Computed values

CCSD(T)//ωB97X-D3(BJ) run on MnCl(g) + e⁻ → Mn(g) + Cl⁻(g) (remark: not checked against measurements) finished: reaction threshold energy from thermochemistry at 0 K = -0.06 eV
PBEsol run on polar orthorhombic (Pca21) Hf0.5Zr0.5O2 with S on 3.12% of the anion sites, unstressed, disorder represented by a single Hf16Zr16O62S2 quasirandom cell finished: average low-frequency dielectric constant at constant strain = 25.1, static dielectric constant along the long a axis at fixed strain = 22.6, static dielectric constant along b at fixed strain = 27.2, static dielectric tensor component ε33 at fixed strain, with 3 along the polar axis c = 25.5
B3LYP-D4/C-PCM run on first transition state in the aqueous cleavage of the Al-O bond of Al(OH)2(H2O)-OSi(OH)3 (a cluster model of a silicate of Al) by NH3, 3 further explicit waters, etchant at 1 mol/L, a path on which the metal first binds the new group; at this point: Al-N forms finished: Al–O distance to the leaving group = 1.746 angstrom, imag. freq. (abs. value) = 143 cm⁻¹, internuclear distance of the nascent Al–N bond = 3.022 angstrom, entering group–reaction centre–leaving group angle = 81 °
rev-vdW-DF2//r2SCAN+rVV10 run on a-ZrF4, reaction ZrCl2* + F* + HCl(g) → ZrCl3* + HF(g) at a top Zr atom (originally bonded to 6 F), 1.39 nm^2 surface supercell (remark: not checked against measurements; a state may be metastable; one site of one small amorphous model) finished: ΔE of ligand uptake = 0.78 eV
ωB97M-V//ωB97X-D3(BJ) run on gas-phase dissociative ionization e⁻ + Al(EtCp) → Al⁺ + EtCp + 2 e⁻ (remark: not checked against measurements) finished: reaction threshold energy from thermochemistry at 0 K = 9.68 eV
r2SCAN+rVV10 run on noncentrosymmetric orthorhombic Pca2₁ polymorph of HfO2, (011) film at -1% in-plane biaxial strain, single-domain switching, cross-plane oxygen motion through Pbcm finished: transition-state cell volume normalised by the number of cation sites = 32.03 Å^3, theoretical band gap Eg (at the transition state) = 4.96 eV
ωB97M-V//ωB97X-D3(BJ) run on gaseous GeCl2(OMe2), name: dichloro(dimethyl ether)germanium finished: energy of the relaxed cation relative to the cation at the neutral geometry = -0.70 eV
RPBE//rev-vdW-DF2 run on reaction Ru(Me-amd)2* + O* → Ru(Me-amd)* + CH3NC(CH3)(O)NCH3* on Ru(0001), Me-amd: N,N'-dimethylacetamidinate (remark: this method puts whole depositions too far uphill) finished: ΔrE for separately adsorbed species = 0.88 eV
PBEsol (partly with r2SCAN force constants) + T-matrix and Boltzmann transport run on α-aluminum oxide, Al-site Sn, defects of charge +1, no scattering by free electrons or holes, mean over crystal directions (remark: the same calculation in r2SCAN missed its lab check on dopants that give free carriers; the defect's scattering is probably a little low) finished: lattice contribution to the thermal conductivity at room temperature with 1 × 10¹⁷ defects per cm³ = 36.4 W/m·K, lattice thermal conductivity at room temperature for a defect concentration of 1 × 10¹⁸ cm⁻³ = 36.3 W/m·K, phonon thermal conductivity at room temperature and a defect density of 1 × 10¹⁹ cm⁻³ = 34.8 W/m·K, lattice heat conductivity for 1 × 10²⁰ defects per cubic centimetre at room temperature = 27.3 W/m·K, lattice thermal conductivity at room temperature for a defect concentration of 1 × 10²¹ cm⁻³ = 13.9 W/m·K
rev-vdW-DF2 run on stack of MoSe2, MoSe2 and WSe2 (bottom to top) in AbA BaB CbC stacking, stacking notation starts at the bottom, capitals mark anions, common in-plane lattice imposed on the layers (remark: not checked against measurements) finished: vertical distance between the adjacent surface atomic planes of layers 1 and 2, counted from the bottom = 3.164 angstrom, vertical distance between the adjacent surface atomic planes of layers 2 and 3, counted from the bottom = 3.167 angstrom
rev-vdW-DF2 run on SiH3SiH2SiH2(ads) → SiH3SiH2(ads) + SiH2(ads) on CoSi2(111) with Si termination (remark: not checked against measurements; a pose with a barely broken bond is lower; a bond is so stretched that an adsorbate may be little more than its pieces) finished: ΔrE for separately adsorbed species = -1.06 eV
scalar-relativistic PBE0 run on single gas-phase pair of neutral F and Sb atoms, lowest-energy state found, zero impact parameter, as a function of c.m. collision energy (remark: not checked against measurements) finished: closest-approach distance at 1 eV = 1.482 angstrom, closest-approach distance at 3 eV = 1.433 angstrom, closest-approach distance at 10 eV = 1.321 angstrom, closest-approach distance at 30 eV = 1.162 angstrom, closest-approach distance at 100 eV = 0.941 angstrom, closest-approach distance at 300 eV = 0.704 angstrom
scalar-relativistic LDA run on single gas-phase pair of neutral Ag and Tl atoms, lowest-energy electronic solution found, classical scattering integral over the repulsive part of the pair potential, energy as ECM (remark: not checked against measurements) finished: elastic momentum-transfer cross section Qm at 100 eV = 5.75 Å², elastic momentum-transfer cross section Qm at 300 eV = 3.78 Å², elastic momentum-transfer cross section Qm at 1000 eV = 2.17 Å², elastic momentum-transfer cross section Qm at 3000 eV = 1.22 Å²
B2GP-PLYP-D3(BJ)//ωB97X-D3(BJ) run on gas-phase dissociative ionization e⁻ + SiCl3(OtBu) → SiCl2(OtBu) + Cl⁺ + 2 e⁻ (remark: not checked against measurements) finished: reaction threshold energy from thermochemistry at 0 K = 17.62 eV
TASK on r2SCAN geometries run on InGaZnO4:Ti (R3m, 25% substitution on the Zn site, [Ti] = 3.1×10²¹ cm⁻³), crystalline, separate Ga and Zn layers, periodic dopants (q = 0), undoped r2SCAN cell, w/o SOC (remark: not checked against measurements; dopant states pin the Fermi level, so the carrier count is an estimate) finished: EF relative to the CB edge (undoped host, rigid bands, equal number of added electrons) = 1.620 eV, density of states at the Fermi energy for a rigid-band model of the pristine host with equal electron density = 2.6e+21 per eV per cm³
LAK on r2SCAN geometries run on amorphous InGaZnO4 of low density (5.24 g/cm³), In atom (bonded to 5 O at 2.05 to 2.18 Å), defect-free, quenched sample 7 (remark: such values missed their lab check, which had only other elements; a learned potential made the glass) finished: C_Q(¹¹⁵In) = -193 MHz
PBEsol run on Sn6 cluster on Ta(110), lowest-energy structure found, unreacted with the surface (remark: the same calculation in r2SCAN+rVV10 missed its lab check; the program warned about an electronic state) finished: average energy per atom needed to remove all atoms of the cluster from the surface to vacuum as free atoms = 4.70 eV
optB88-vdW//rev-vdW-DF2 run on reaction Rh(hfac)* + O* → Rh* + CF3C(O)2CHC(CF3)O* on Rh(211), hfac: hexafluoroacetylacetonate (remark: the same calculation in rev-vdW-DF2 missed its lab check) finished: activation barrier from reactants adsorbed at infinite separation = 1.60 eV
r2SCAN+rVV10 run on fluorinated silica glass (SiOF) at 7 at.% F (simulated as Si36F8O68), one N2 molecule, passing through the bottleneck of one cell (ring of 9 Si and 9 O), centred 1.68 Å from the nearest atom of the undeformed glass, tightest contact N to F at 2.48 Å (remark: the glass is a bond-switching model) finished: hop length = 4.5 angstrom, Δr_max of the glass atoms (initial to final state of the jump) = 1.0 angstrom, ETS − E(shallower site) for that single hop at coarser settings = 0.02 eV, single-jump Ea from the more stable side (coarser settings) = 1.08 eV
r2SCAN+rVV10 run on Si(100)-(2×1), with one H on each dimer atom, reaction butanal → C4H8O(H)* (in which the surface's Si-H bond parts, with what it took from the surface in brackets), 1.18 nm² cell finished: O–Si separation at the saddle point for the bond that forms = 2.17 angstrom, C–H separation at the saddle point for the bond that forms = 1.44 angstrom, dTS(Si–H) of the bond cleaved in the reaction = 1.62 angstrom, minimum possible magnitude of the transition state's imaginary frequency = 536 cm⁻¹
ωB97X-D3(BJ) run on gaseous InH(NH3)⁺, doublet, cation of: amminehydridoindium finished: q_Hirshfeld(In) = 0.70 e, Hirshfeld charge on the terminal H atom bonded to the central In = -0.05 e, Hirshfeld charge on the NH3 ligand = 0.34 e, Hirshfeld Nα − Nβ for the In atom = 0.71, integrated spin density on the monoatomic H ligand of the central In (Hirshfeld partitioning) = 0.23, spin population on the ammine ligand from Hirshfeld analysis = 0.06
r2SCAN + a Boltzmann size-effect model run on α-ThSi2-type LaSi2 (I41/amd), (110) top surface, current in that plane and perpendicular to [1-10], single crystal with fully diffuse surfaces (remark: not checked against measurements; its bulk resistivity comes from a calculation that missed its lab check) finished: resistivity of a 5 nm wide square wire at 295 K = 58.5 μΩ·cm, resistivity of a 10 nm wide square wire at 295 K = 40.5 μΩ·cm, resistivity of a 20 nm wide square wire at 295 K = 31.7 μΩ·cm
transition-state theory with Eckart tunneling on PW6B95-D3(BJ)//ωB97X-D3(BJ) run on gas-phase abstraction Ir(MeCp)(chd) + H → Ir(cyclo[CH2CHCHCHCHCH])(MeCp) + H2, chd: 1,3-cyclohexadiene (remark: not checked against measurements) finished: log₁₀ of the rate coefficient in cm³ molecule⁻¹ s⁻¹ at 100 °C in the high-pressure limit = -12.1, log₁₀ of the rate coefficient in cm³ molecule⁻¹ s⁻¹ at 200 °C in the high-pressure limit = -11.9, log₁₀ of the rate coefficient in cm³ molecule⁻¹ s⁻¹ at 300 °C in the high-pressure limit = -11.7, log₁₀ of the rate coefficient in cm³ molecule⁻¹ s⁻¹ at 400 °C in the high-pressure limit = -11.5
rev-vdW-DF2 run on decomposition of adsorbed Si(CH3)3(OC(CH3)(CHC(CH3)(O))) to adsorbed Si(CH3)2(OC(CH3)(CHC(CH3)(O))) and adsorbed CH3 on Ir(111) (remark: not checked against measurements) finished: ΔrE for separately adsorbed species = -0.77 eV
r2SCAN+rVV10 run on B in place of Al paired with Sc in place of Al at the 180° domain wall on (21-30) in wurtzite AlN, an IDB* with a kink every 2½ cells, whose step moves those kinks, charge 0, defect at (0.333, 0.667, 0) and (-0.667, -0.333, 0) of the non-polar parent's cell, one defect per 82 Å² of wall finished: minimum B bond length at the lowest-energy domain-wall site = 1.61 angstrom, B Bader charge at the energetically favored wall site = 2.21 e, minimum Sc bond length at the lowest-energy domain-wall site = 2.03 angstrom, Sc Bader charge at the energetically favored wall site = 1.89 e, d_min(B) in the preferred domain = 1.62 angstrom, B Bader charge in the more stable domain = 2.19 e
r2SCAN + a Boltzmann size-effect model run on Ru2B3 (P63/mmc, #194), (0001)-oriented single crystal, current in the (0001) plane at 90° to [11-20], completely diffuse boundary scattering at the surfaces (remark: not checked against measurements; its bulk resistivity comes from a calculation that missed its lab check) finished: thin-film resistivity at 295 K and 5 nm thickness = 8.07 μΩ·cm, thin-film resistivity at 295 K and 10 nm thickness = 6.25 μΩ·cm, thin-film resistivity at 295 K and 20 nm thickness = 5.25 μΩ·cm
CCSD(T)//PBE0-D3(BJ) run on the gas-phase reaction PMe2(NHtBu) → PMe2 + NHtBu (remark: not checked against measurements) finished: bond dissociation energy at 298 K (as an enthalpy) = 316.3 kJ/mol
PBEsol ΔSCF on r2SCAN+rVV10 geometries run on OH-terminated amorphous SiO2 (4.1 OH nm⁻²), C atom (in C2H4O; bonded to 3 H and C) of reacted MeCHO (inserted into a surface Si-O bond), adsorption density 0.69 nm⁻² (remark: its lab check passed, but had no case like this; one small patch, and a learned potential made the glass; the surface is metastable, as it has a lower form; other products may be lower) finished: C 1s binding energy (referenced to the vacuum level of the adsorbate-free surface, calibrated to one measured line) = 290.43 eV
harmonic transition-state theory on rev-vdW-DF2 run on the reaction SiF3N(CH3)2* → SiF2N(CH3)2* + F* on Si-terminated PtSi(011) (axes b < a < c) (remark: this method missed its lab check on barriers) finished: log₁₀ of the forward rate constant kf (s⁻¹) at 200 °C = 8.1, log₁₀ of the forward rate constant kf (s⁻¹) at 300 °C = 8.8, log₁₀ of the forward rate constant kf (s⁻¹) at 400 °C = 9.4, log₁₀(k_−1/s⁻¹), reverse step, per site with θ = 1 for each reacting adsorbate, T = 300 °C = -1.2, log10 of the fraction of gas-phase collisions with the surface that lead to reaction at 300 °C = -2.9
RPBE//rev-vdW-DF2 run on reaction 2 NiCp2(g) + Si2H6(g) → Ni2Si(s) + cyclo[CH(SiH3)CHCHCHCH](g) + 3 CpH(g) (remark: this method missed its lab check, putting depositions too far uphill) finished: reaction energy without zero-point or thermal corrections = -3.40 eV, Gibbs free energy change at 200 °C for gaseous reactants and products each at 1 bar = -3.88 eV, Gibbs free energy change at 300 °C for gaseous reactants and products each at 1 bar = -4.02 eV, Gibbs free energy change at 400 °C for gaseous reactants and products each at 1 bar = -4.14 eV
LAK + Boltzmann transport with a constant mean free path run on PtBaGe3 (I4mm, #107), DFT-r2SCAN optimised crystal structure (remark: the same calculation in r2SCAN missed its lab check; a component's sign depends on the scattering that is assumed) finished: ordinary Hall effect (OHE) coefficient in a weak a-axis magnetic field at 295 K (negative for electrons) = -0.049 ×10⁻¹⁰ m³/C, RH (ordinary, B → 0, B ∥ c, T = 295 K, negative if electron-like) = 4.05 ×10⁻¹⁰ m³/C, directionally averaged low-field Hall coefficient R0 at T = 295 K = 1.32 ×10⁻¹⁰ m³/C
scalar-relativistic ωB97M-V run on single gas-phase pair of neutral Li and Mo atoms, lowest-energy electronic solution found, classical scattering integral over the repulsive part of the pair potential, energy as ECM (remark: not checked against measurements) finished: elastic momentum-transfer cross section Qm at 100 eV = 1.96 Å², elastic momentum-transfer cross section Qm at 300 eV = 1.02 Å², elastic momentum-transfer cross section Qm at 1000 eV = 0.441 Å², elastic momentum-transfer cross section Qm at 3000 eV = 0.167 Å²